[r2SCAN+rVV10] WAs2S2 (space group No. 7): density = 6.32 g/cm³, energy above competing phases = 19 meV/atom, cohesive energy = 4.66 eV/atom
[HSE06 hybrid DFT] HfZnP2 (space group P3m1): density = 6.45 g/cm³, energy above competing phases = 130 meV/atom
[r2SCAN+rVV10] KSr2YPtZn3 (space group P-3m1): density = 4.43 g/cm³, cohesive energy = 2.99 eV/atom
[r2SCAN+rVV10] Mn3PtO4(OH)8 (space group No. 2): density = 4.96 g/cm³, energy above competing phases = 63 meV/atom, cohesive energy = 4.22 eV/atom